Calculated properties

MgSe [R3m], +1% uniaxial strain along [1-100] | PBEsol+D3(BJ) | total energy per atom referenced to zero strain: 0.320 meV/atom | longitudinal stress in uniaxial tension (+) or compression (−): 0.395 GPa
Ni$_{3}$In$_{2}$Sn [P6/mmm, no. 191] | HSE (remark: doubtful: it includes the strain energy of another functional's geometry) | formation energy: -0.25 eV atom⁻¹
MgYAuGa [F-43m, no. 216], uniaxially strained by -1% along [110] | TM (remark: doubtful) | near-Fermi-level density of states (DOS, window half-width ≈ 0.2 eV): 0.332 states/eV per atom | mean Fermi velocity ⟨v$_{F}$⟩: 8.217 10⁵ m/s
IrRh$_{5}$Co$_{4}$ [Cmmm, no. 65] | RPA@PBEsol (remark: not the ground state; doubtful: it includes the strain energy of another functional's geometry) | formation energy: 0.06 eV atom⁻¹
Cs$_{2}$HgTe [Fm-3m, no. 225] | r²SCAN | average volume per atom: 45.6 Å3/atom
La$_{2}$RuGe [Amm2, no. 38] | HSE | transverse sound velocity v$_{t}$ of the polycrystalline aggregate: 1.767 km/s | elastic Debye temperature θ$_{D}$: 200.9 K
CrIr$_{2}$ [Fmmm, no. 69] | GGA-PBEsol (remark: doubtful: it relaxed to a cell whose proportions differ from the given one's by over 8%) | bulk elastic modulus: 352 GPa
MgZr$_{3}$O [Pm-3m, no. 221] | LDA | average volume per atom: 17.3 Å3/atom
HfTiRuPtSb₂ [Cc], +1.6% uniaxial strain along [010] | r2SCAN+rVV10 | average volume per atom: 20.1 Å3/atom
Ti$_{2}$GaGe$_{3}$ [Amm2, no. 38] | r²SCAN | formation energy: -0.46 eV atom⁻¹
Cd$_{2}$Zn$_{2}$SeS$_{3}$ [C2, no. 5] | r²SCAN | average volume per atom: 23.0 Å3/atom
wurtzite BAs [P6$_{3}$mc, no. 186] | GGA-PBEsol | maximum zone-centre vibrational frequency of the computational cell: 705.2 1/cm